Calculations on ordered P2Se1.5S1.5 [P21] with PBE0-1/3 (remark: doubtful: it includes the strain energy of another functional's geometry) yield an enthalpy of mixing ΔH_mix from the P21/c end members P2S3 and P2Se3 of 2.074 meV atom⁻¹.